[DD-PBE0 on HSE06 geometries] quartz-type GeO2, complex of an Y-on-Ge substitution and a F-on-O substitution, charge -1, spin 1/2, about C1 symmetry, nucleus: F with 1 Y at 2.16 Å and 1 Ge at 2.17 Å, part of the defect, 2.17 Å from the atom with the most spin (remark: this charge is never the stable one): isotropic ¹⁹F hyperfine coupling constant = 634 MHz, anisotropic ¹⁹F hyperfine constant b (A∥ = a + 2b) = 216 MHz, ∫(ρ↑ − ρ↓) dV over the atom's Voronoi cell = 0.129 electrons
[DD-PBE0 on HSE06 geometries] theta-Al2O3 in C2/m, F on O's site next to a vacancy of O, charge 0, spin 1/2, on the O site with 3 Al at a mean 1.83 Å and the O site with 3 Al at a mean 1.79 Å, about C1 symmetry, nucleus: F with 3 Al at 1.92 to 2.14 Å, part of the defect, 2.14 Å from the atom with the most spin: isotropic ¹⁹F hyperfine coupling constant = 312 MHz, anisotropic ¹⁹F hyperfine constant b (A∥ = a + 2b) = 22.5 MHz, ∫(ρ↑ − ρ↓) dV over the atom's Voronoi cell = 0.035 electrons
[PBEsol on HSE06 geometries] monoclinic ZrO2 in P21/c, Cl on O's site next to F on O's site, charge -1, spin 1/2, on the O site with 3 Zr at a mean 2.09 Å and the O site with 3 Zr at a mean 2.09 Å, about C1 symmetry, nucleus: F with 3 Zr at 2.16 to 2.35 Å, part of the defect, 4.63 Å from the atom with the most spin (remark: this charge is never the stable one; in a test radical the isotropic part was over 25% off the all-electron value): isotropic ¹⁹F hyperfine coupling constant = 6.75 MHz, anisotropic ¹⁹F hyperfine constant b (A∥ = a + 2b) = 2.12 MHz